{"formula": "X1-Y2SiO5", "xc": "r²SCAN", "electron polaron mass [m_e]": 4.5}
{"formula": "K2 O2 Sn1", "sg": "P212121, #19", "xc": "r²SCAN", "electron polaron mass [m_e]": 5.3}
{"formula": "Al1 O3 Y1", "sg": "R-3c, #167", "xc": "r²SCAN", "electron polaron mass [m_e]": 3.2}
{"formula": "Ca2ScNbO6", "sg": "P21/c", "xc": "r²SCAN", "electron polaron mass [m_e]": 2.0}
{"formula": "Cu1 Mo2 O8 Sb1", "sg": "C2/c, #15", "xc": "r²SCAN", "electron polaron mass [m_e]": 3.4}
{"formula": "Sb2Si3O9", "sg": "P63/m", "xc": "r2SCAN+rVV10 and r2SCAN", "electron polaron mass [m_e]": 4.5}
{"formula": "PdF2", "sg": "P21/c", "xc": "r2SCAN+rVV10 and r2SCAN", "electron polaron mass [m_e]": 2.3}
{"formula": "O5 V2", "sg": "Pnma, #62", "xc": "r2SCAN+rVV10 and r2SCAN", "electron polaron mass [m_e]": 13, "hole polaron mass [m_e]": 13}